Cr2Te2BrCl (Pmm2) by HSE06 hybrid DFT => computed VBM–CBM gap 0.00 eV
CaFeTa2N4 (Cmcm) by HSE06 hybrid DFT => computed VBM–CBM gap 0.00 eV
Pb2(AsF6)(HF2)F2 (P-1) by HSE06 hybrid DFT => computed VBM–CBM gap 6.12 eV
PdAuAl (Cmcm) by r2SCAN meta-GGA => computed VBM–CBM gap 0.00 eV